crystal	space group	system	functional	remark	result	experiment
monoclinic Ba2Mn2Rh2As3P	C2	under 3 GPa	optPBE-vdW	-	electronic density of states near the Fermi level (within about 0.2 eV) 0.562 states/eV per atom	-
Zn3S2Se	R3m	-	PBEsol	-	conduction-band effective mass 0.14 mₑ	-
monoclinic MgCd2Hg2Se5	C2/m	-	PBEsol	-	formation energy per atom -0.45 eV atom⁻¹	-
monoclinic LiFeI4	P2/m	FM	vdW-DF-cx	-	net magnetization 0.72 Bohr magnetons per atom	-
orthorhombic SiS	Cmc21	under uniaxial strain of +2.25% in the [100] direction, other dimensions fixed	rVV10	-	strain energy 5.462 meV/atom; stress along the uniaxial loading direction (positive for tension) 3.496 GPa	-
BaNiGe3	I4mm	-	PBEsol+DMFT	-	highest long-lived on-site d-electron moment in the paramagnetic (PM) phase 0.029 μB; maximum instantaneous local moment of a d shell 0.975 μB; quasi-particle mass in units of the bare band mass 1.101	-
anatase-type SnO2	-	-	TPSS	doubtful: it includes the strain energy of another functional's geometry	formation energy per atom -1.65 eV atom⁻¹	SnO2 (rutile, P42/mnm): formation enthalpy = -138.8 kcal/mol
monoclinic TiAlTa2O8	P2	-	PBEsol	-	calculated energy band gap 0.00 eV	-